At the r²SCAN+rVV10 level, MgBr2 on WSe2 shows a binding energy per unit area of 12.3 meV/Å², a van der Waals gap of 3.62 Å and a dipole-induced potential step at the interface of -0.0794 eV.
According to r²SCAN+rVV10, a tin disulfide/tin monosulfide heterobilayer (remark: unreliable, as it has next to no gap) has a binding energy per unit area of 16.0 meV/Å², a van der Waals gap of 3.30 Å and a dipole-induced potential step at the interface of 0.239 eV.
At the r²SCAN+rVV10 level, a WSi2N4/In2Se3-oct heterobilayer shows a binding energy per unit area of 16.8 meV/Å², a van der Waals gap of 3.41 Å and a dipole-induced potential step at the interface of -0.536 eV.
According to r²SCAN+rVV10, a Mo0.25W0.75Se2/HfSSe heterobilayer has a binding energy per unit area of 15.7 meV/Å², a van der Waals gap of 3.52 Å and a dipole-induced potential step at the interface of -0.0774 eV.
According to r²SCAN+rVV10, an indium oxychloride/platinum ditelluride heterobilayer has a binding energy per unit area of 10.6 meV/Å², a van der Waals gap of 3.54 Å and a dipole-induced potential step at the interface of 0.0896 eV.
At the r²SCAN+rVV10 level, a lanthanum oxychloride/zirconium disulfide heterobilayer shows a binding energy per unit area of 11.7 meV/Å², a van der Waals gap of 3.28 Å and a dipole-induced potential step at the interface of -0.0889 eV.
According to r²SCAN+rVV10, a Mo0.5W0.5Se2/zirconium diselenide heterobilayer has a binding energy per unit area of 15.8 meV/Å², a van der Waals gap of 3.46 Å and a dipole-induced potential step at the interface of -0.0850 eV.
At the r²SCAN+rVV10 level, a gallium(II) sulfide/tin disulfide heterobilayer shows a binding energy per unit area of 12.5 meV/Å², a van der Waals gap of 3.48 Å and a dipole-induced potential step at the interface of -0.0173 eV.
According to r²SCAN+rVV10, a tin monoxide/MoTeSe heterobilayer has a binding energy per unit area of 13.8 meV/Å², a van der Waals gap of 3.69 Å and a dipole-induced potential step at the interface of -0.155 eV.
According to r²SCAN+rVV10, a PtTeS/molybdenum disulfide heterobilayer has a binding energy per unit area of 16.2 meV/Å², a van der Waals gap of 3.38 Å and a dipole-induced potential step at the interface of 0.0879 eV.
At the r²SCAN+rVV10 level, a molybdenum diselenide/zirconium diselenide heterobilayer shows a binding energy per unit area of 15.6 meV/Å², a van der Waals gap of 3.49 Å and a dipole-induced potential step at the interface of -0.0770 eV.
At the r²SCAN+rVV10 level, a PtSTe/ZrSSe heterobilayer (remark: unreliable, as it has next to no gap) shows a binding energy per unit area of 15.0 meV/Å², a van der Waals gap of 3.60 Å and a dipole-induced potential step at the interface of -0.299 eV.
At the r²SCAN+rVV10 level, a cadmium chloride/In2Se3-oct heterobilayer shows a binding energy per unit area of 10.1 meV/Å², a van der Waals gap of 3.39 Å and a dipole-induced potential step at the interface of -0.0777 eV.
According to r²SCAN+rVV10, a hafnium triselenide/molybdenum trioxide heterobilayer (remark: unreliable, as it has next to no gap) has a binding energy per unit area of 12.5 meV/Å² and a van der Waals gap of 3.01 Å.
According to r²SCAN+rVV10, TeO2 on BiOBr has a binding energy per unit area of 12.5 meV/Å², a van der Waals gap of 3.11 Å and a dipole-induced potential step at the interface of 0.0233 eV.
According to r²SCAN+rVV10, a tellurium dioxide/molybdenum sulfide selenide heterobilayer has a binding energy per unit area of 16.3 meV/Å², a van der Waals gap of 3.08 Å and a dipole-induced potential step at the interface of -0.100 eV.
According to r²SCAN+rVV10, a germanium monohydride/molybdenum disulfide heterobilayer has a binding energy per unit area of 10.1 meV/Å², a van der Waals gap of 2.63 Å and a dipole-induced potential step at the interface of -0.0115 eV.
According to r²SCAN+rVV10, CH on ZrNBr (remark: unreliable, as it has next to no gap) has a binding energy per unit area of 13.5 meV/Å² and a van der Waals gap of 2.83 Å.
According to r²SCAN+rVV10, BiBrTe on GaS has a binding energy per unit area of 11.8 meV/Å², a van der Waals gap of 3.64 Å and a dipole-induced potential step at the interface of 0.0193 eV.
According to r²SCAN+rVV10, BiOCl on BiITe has a binding energy per unit area of 10.8 meV/Å², a van der Waals gap of 3.52 Å and a dipole-induced potential step at the interface of -0.0235 eV.
At the r²SCAN+rVV10 level, a tin monosulfide/palladium disulfide heterobilayer shows a binding energy per unit area of 18.4 meV/Å², a van der Waals gap of 3.14 Å and a dipole-induced potential step at the interface of -0.0993 eV.
According to r²SCAN+rVV10, LaOI on Mo0.5W0.5S2 has a binding energy per unit area of 13.1 meV/Å², a van der Waals gap of 3.61 Å and a dipole-induced potential step at the interface of -0.0879 eV.
According to r²SCAN+rVV10, a zirconium nitride iodide/gallium(II) sulfide heterobilayer has a binding energy per unit area of 13.8 meV/Å², a van der Waals gap of 3.66 Å and a dipole-induced potential step at the interface of -0.0222 eV.
At the r²SCAN+rVV10 level, a Mo0.5W0.5Te2/MoTeSe heterobilayer shows a binding energy per unit area of 17.5 meV/Å², a van der Waals gap of 3.68 Å and a dipole-induced potential step at the interface of -0.116 eV.